tetragonal Co2PtNiAl2 (space group P4mm, No. 99) was studied in WC, where its density of states N(E) averaged over approximately E_F ± 0.2 eV equals 0.811 states/eV per atom, its spin polarization near E_F equals -41.12 % and its highest spin moment of any atom equals 1.313 μ_B.

Within r2SCAN+SOC, cubic ordered Sr0.5Ca0.5Cu (space group Fm-3m, No. 225) is found to have a density of states N(E) averaged over approximately E_F ± 0.2 eV of 0.735 states/eV per atom and an average v_F of 5.744 10⁵ m/s.

hexagonal HfZnNiAl (space group P6_3mc, No. 186) was studied in AM05, where its density of states N(E) averaged over approximately E_F ± 0.2 eV equals 0.344 states/eV per atom.

hexagonal RuAu3 (space group P-6m2, No. 187) was studied in WC, where its density of states N(E) averaged over approximately E_F ± 0.2 eV equals 0.820 states/eV per atom, its average v_F equals 4.341 10⁵ m/s, its spin polarization near E_F equals 15.54 % and its highest spin moment of any atom equals 0.876 μ_B.